First-principles data

KRbCs<sub>2</sub>S<sub>2</sub> (space group P-4m2) by HSE06 (remark: doubtful: it includes the strain energy of another functional's geometry) → energy of mixing from Rb3KS2 and Cs3KS2 in the P-4m2 structure 8.961 meV/atom
CsRb2KS2 (space group P-4m2) by HSE06 (remark: doubtful: it includes the strain energy of another functional's geometry) → energy of mixing from Rb3KS2 and Cs3KS2 in the P-4m2 structure 2.062 meV/atom